Formula & Symmetry & Theory & Remark & E$_{f}$ [eV/atom] \\
\hline
Ca2Mg2CdO5 & Immm & PBEsol & - & -2.51 \\
monoclinic PtNi$_{4}$Ti$_{4}$GeSi$_{2}$ & Pm & PET-OMat-S (machine-learned potential) & - & -0.70 \\
tetragonal VS$_{2}$ (vanadium(IV) sulfide) & P4$_{2}$/mnm & PBE & doubtful: it includes the strain energy of another functional's geometry & -0.71 \\
rhombohedral Ga$_{2}$NP & R3m & SevenNet-0 (machine-learned potential) & - & -0.15 \\